First-principles data

Calculations on Na3InU3Se8 (space group R-3m) with r²SCAN+rVV10 yield a mean Bader charge (Na) of 0.86 e, a mean Bader charge (In) of 1.17 e, a mean Bader charge (U) of 1.89 e and a mean Bader charge (Se) of -1.18 e. Calculations on tetragonal Ba2Pd4AgSb3 (space group P-4m2) with r²SCAN yield a mean Bader charge (Ba) of 1.31 e, a mean Bader charge (Pd) of -0.56 e, a mean Bader charge (Ag) of -0.07 e and a mean Bader charge (Sb) of -0.10 e. Calculations on tetragonal Mo2FePt (space group P4/mmm) with r²SCAN yield a mean Bader charge (Mo) of 0.50 e, a mean Bader charge (Fe) of -0.19 e and a mean Bader charge (Pt) of -0.81 e. With r²SCAN, we obtain for Ti2Pd9In (space group P4/mmm) a mean Bader charge (Ti) of 1.59 e, a mean Bader charge (Pd) of -0.44 e and a mean Bader charge (In) of 0.82 e. Calculations on Sb3PoBr7 (space group Cm) with r²SCAN+rVV10 yield a mean Bader charge (Sb) of 1.16 e, a mean Bader charge (Po) of -0.05 e and a mean Bader charge (Br) of -0.49 e. Calculations on triclinic CuBrCl3 (space group P-1) with r²SCAN+rVV10 yield a mean Bader charge (Cu) of 1.00 e, a mean Bader charge (Br) of 0.06 e and a mean Bader charge (Cl) of -0.36 e. With r²SCAN+rVV10, we obtain for orthorhombic YAgSnTe3 (space group Cmcm) a mean Bader charge (Ag) of -0.05 e, a mean Bader charge (Y) of 1.83 e, a mean Bader charge (Sn) of 0.82 e and a mean Bader charge (Te) of -0.87 e. Calculations on cubic francium bromide (FrBr) (space group Fm-3m) with r²SCAN+rVV10 yield a mean Bader charge (Fr) of 0.84 e and a mean Bader charge (Br) of -0.84 e. Calculations on monoclinic RbVPS5 (space group C2/m) with r²SCAN+rVV10 yield a mean Bader charge (Rb) of 0.84 e, a mean Bader charge (V) of 1.60 e, a mean Bader charge (P) of 1.74 e and a mean Bader charge (S) of -0.84 e. With r²SCAN, we obtain for trigonal Cs3Ag2LaF9 (space group P-3m1) a mean Bader charge (Cs) of 0.92 e, a mean Bader charge (Ag) of 1.02 e, a mean Bader charge (La) of 2.30 e and a mean Bader charge (F) of -0.79 e. With r²SCAN, we obtain for rhombohedral ScZrPTe (space group R3m) a mean Bader charge (Sc) of 1.55 e, a mean Bader charge (Zr) of 1.65 e, a mean Bader charge (P) of -1.99 e and a mean Bader charge (Te) of -1.21 e. Calculations on orthorhombic CaCu2Al10 (space group Fmmm) with r²SCAN yield a mean Bader charge (Ca) of 1.32 e, a mean Bader charge (Cu) of -1.36 e and a mean Bader charge (Al) of 0.14 e. With r²SCAN+U, we obtain for tetragonal CoFe2F8 (space group I-42m) a mean Bader charge (Co) of 1.61 e, a mean Bader charge (Fe) of 2.16 e and a mean Bader charge (F) of -0.74 e. With r²SCAN, we obtain for orthorhombic Ca6AuGa5 (space group Cmmm) a mean Bader charge (Ca) of 1.32 e, a mean Bader charge (Au) of -1.61 e and a mean Bader charge (Ga) of -1.26 e. With r²SCAN, we obtain for monoclinic Sc8Cu2Ga (space group C2/m) a mean Bader charge (Cu) of -1.66 e and a mean Bader charge (Ga) of -2.28 e. Calculations on As2Te5 (space group C2/m) with r²SCAN+rVV10 yield a mean Bader charge (As) of 0.05 e and a mean Bader charge (Te) of -0.02 e.